Task: estimate the r2SCAN+rVV10 result for Sn₄SbTe₇ in P3̄m1, no. 164.
Answer: C11 63.6 GPa, C12 24.7 GPa, C13 24.5 GPa, C33 37.7 GPa, C44 5.0 GPa and C14 3.1 GPa

Q: What does DFT-r2SCAN give for SrNb₄O₆ in P4/mmm, no. 123?
A: The C11 is 467 GPa, the C12 is 99.2 GPa, the C13 is 103 GPa, the C33 is 314 GPa, the C44 is 83.1 GPa and the C66 is 116 GPa.

Task: estimate the DFT-r2SCAN result for Ba2Au6ZnSn in C2/m.
Answer: C46 -7.1 GPa

Task: estimate the DFT-r2SCAN result for K₄OsO₄ in C2/m, no. 12.
Answer: C11 55.0 GPa, C12 20.9 GPa, C13 22.3 GPa, C22 95.9 GPa, C23 13.4 GPa and C33 71.0 GPa

Task: estimate the DFT-r2SCAN result for Ni₅InP in P4/mmm, no. 123.
Answer: C11 277 GPa, C12 166 GPa, C13 130 GPa, C33 295 GPa, C44 80.6 GPa and C66 115 GPa

Task: estimate the r2SCAN+U result for La₂MgNiO₆ in R3̄, no. 148.
Answer: C15 22.8 GPa

Task: estimate the r2SCAN+rVV10 result for C15H10ClNO2 in P-1.
Answer: C44 6.5 GPa, C55 2.1 GPa, C66 3.9 GPa, C14 -0.2 GPa, C15 2.1 GPa and C16 -1.2 GPa

Task: estimate the r2SCAN+rVV10 result for Ba₃LaInS₆ in R3̄c, no. 167.
Answer: C11 86.7 GPa, C12 33.0 GPa, C13 30.5 GPa, C33 121 GPa, C44 29.3 GPa and C14 2.3 GPa

Q: What does DFT-r2SCAN give for Y₄Mg₅Ni₂ in P2/m, no. 10?
A: The C44 is 23.1 GPa, the C55 is 18.9 GPa, the C66 is 9.2 GPa, the C15 is -5.2 GPa, the C25 is 6.2 GPa and the C35 is 6.1 GPa.

Task: estimate the DFT-r2SCAN result for Pd₂AuGa in P4/mmm, no. 123.
Answer: C11 207 GPa, C12 136 GPa, C13 150 GPa, C33 196 GPa, C44 66.5 GPa and C66 43.6 GPa

Q: What does DFT-r2SCAN give for MgCo₂B₂ in I4/mmm, no. 139?
A: The C11 is 321 GPa, the C12 is 157 GPa, the C13 is 118 GPa, the C33 is 315 GPa, the C44 is 115 GPa and the C66 is 187 GPa.

Task: estimate the DFT-r2SCAN result for brannerite-type MgV₂O₆ in C2/m, no. 12.
Answer: C44 59.6 GPa, C55 50.5 GPa, C66 55.8 GPa, C15 -13.9 GPa, C25 -41.4 GPa and C35 -49.1 GPa